Simulation summary

RbHf2Ti2N5 in R-3m, no. 166
functional: DFT (r2SCAN)
modulus of rigidity (G): 112 GPa
E: 280 GPa

In8W7Se14S8 in R3
functional: DFT (r2SCAN)
modulus of rigidity (G): 14 GPa
E: 36 GPa

Rb3Al11O18 in C2/m, no. 12
functional: r2SCAN+rVV10
modulus of rigidity (G): 45 GPa
E: 118 GPa

ThZrBi in I4/mmm, no. 139
functional: r2SCAN+rVV10
modulus of rigidity (G): 35 GPa
E: 94 GPa

Sn3O4F4 in P2_1/c, no. 14
functional: r2SCAN+rVV10
modulus of rigidity (G): 33 GPa
E: 82 GPa

GeNb6O16 in Cc, no. 9
functional: DFT (r2SCAN)
modulus of rigidity (G): 62 GPa
E: 158 GPa

In2WO6 in P2_12_12_1, no. 19
functional: DFT (r2SCAN)
modulus of rigidity (G): 62 GPa
E: 164 GPa

Pt9Te7 in R3m, no. 160
functional: r2SCAN+rVV10
modulus of rigidity (G): 27 GPa
E: 74 GPa

BaTaO3 in P6_3/mmc, no. 194
functional: DFT (r2SCAN)
modulus of rigidity (G): 75 GPa
E: 196 GPa

Be2GeTe4 in I-4, no. 82
functional: r2SCAN+rVV10
modulus of rigidity (G): 30 GPa
E: 74 GPa

Y7AlW8O32 in Fmmm
functional: r2SCAN+U
modulus of rigidity (G): 74 GPa
E: 197 GPa

Hf5Ir2Cu3AlSn4 in Imm2, no. 44
functional: DFT (r2SCAN)
modulus of rigidity (G): 72 GPa
E: 184 GPa

ordered Ge0.25Si0.75 in P-4m2, no. 115
functional: DFT (r2SCAN)
modulus of rigidity (G): 66 GPa
E: 160 GPa

half-Heusler MgPtSb in F-43m, no. 216
functional: r2SCAN+rVV10
modulus of rigidity (G): 39 GPa
E: 103 GPa

TiNi5Pt5ZnAl8 in I-4m2
functional: DFT-PBEsol
modulus of rigidity (G): 43 GPa
E: 120 GPa

Ba4ZrO6 in R-3c, no. 167
functional: DFT (r2SCAN)
modulus of rigidity (G): 39 GPa
E: 101 GPa

Ni10Cu2Zn4N3 in I4/mmm
functional: DFT (r2SCAN)
modulus of rigidity (G): 71 GPa
E: 190 GPa

CuAg5Zn4Al2 in Pmm2, no. 25
functional: DFT-PBEsol
modulus of rigidity (G): 37 GPa
E: 99 GPa

InHf4S8 in R-3m
functional: DFT (r2SCAN)
modulus of rigidity (G): 18 GPa
E: 46 GPa

MnFeAl2 in I4/mmm
functional: DFT (r2SCAN)
modulus of rigidity (G): 69 GPa
E: 174 GPa

half-Heusler titanium nickel stannide in F-43m, no. 216
functional: DFT (r2SCAN)
modulus of rigidity (G): 77 GPa
E: 194 GPa
experimental value: shear modulus = 67.5 GPa (half-Heusler, isotropic polycrystal, printed as c44, RUS), Young's modulus = 171.6 GPa (half-Heusler, polycrystal, RUS)

tetragonal strontium tungsten oxide
functional: r2SCAN+rVV10
modulus of rigidity (G): 37 GPa
E: 96 GPa

spinel cadmium gallium oxide in Fd-3m, no. 227
functional: DFT (r2SCAN)
modulus of rigidity (G): 58 GPa
E: 158 GPa

NaPbLaIr6B7N7Te12 in P3
functional: r2SCAN+rVV10
modulus of rigidity (G): 23 GPa
E: 61 GPa

rhombohedral sodium metaniobate in R3c, no. 161
functional: r2SCAN+rVV10
modulus of rigidity (G): 56 GPa
E: 147 GPa

Cs4ZnSe4 in P21/m
functional: r2SCAN+rVV10
modulus of rigidity (G): 5 GPa
E: 13 GPa

Ca2Ta6C7 in P-3m1, no. 164
functional: DFT (r2SCAN)
modulus of rigidity (G): 55 GPa
E: 149 GPa

Ta6W5Sn2 in P4/mmm
functional: DFT (r2SCAN)
modulus of rigidity (G): 60 GPa
E: 162 GPa

Cs5RbPtTe2 in Pm, no. 6
functional: r2SCAN+rVV10
modulus of rigidity (G): 6 GPa
E: 16 GPa

W5B6 in P6_3/mmc, no. 194
functional: DFT (r2SCAN)
modulus of rigidity (G): 125 GPa
E: 329 GPa

cubic ruthenium ditelluride
functional: r2SCAN+rVV10
modulus of rigidity (G): 88 GPa
E: 213 GPa

FeAl7Ta16O48 in Cmmm, no. 65
functional: DFT (r2SCAN)
modulus of rigidity (G): 124 GPa
E: 320 GPa